Calculated properties

formula; space group; functional; remark; formation energy [eV/atom]
In₂Cu₃Sb; P4/mmm, No. 123; LAK; doubtful: it includes the strain energy of another functional's geometry; 0.26
HgZn3SeTe3; Amm2; PET-OMat-S (machine-learned potential); -; -0.40
Fe2CoPt3; Cmmm; DFT (r2SCAN); -; -0.29
InScTe₂; P3̄m1, No. 164; DFT (PBEsol); -; -0.81
NbWS2Se2; P-3m1; DFT (LDA); -; -0.90
NiMo₄; Fmmm, No. 69; DFT (r2SCAN); -; 0.05
TiHfS₃Se; Pm, No. 6; HSE06+D3(BJ); -; -1.61
Al₄ZnAs₄S; R3m, No. 160; SG4; -; -0.43